Computed values

PBE0 gives SiGe [P-6m2] (-1.6% biaxial strain in the (0001) plane) a calculated band gap of 1.48 eV. In experiments on Si0.5Ge0.5 (alloy, amorphous), the optical gap is 1.45 eV (film, hydrogenated a-Si,Ge:H, about 50 at.% Ge, glow discharge, Tauc plot).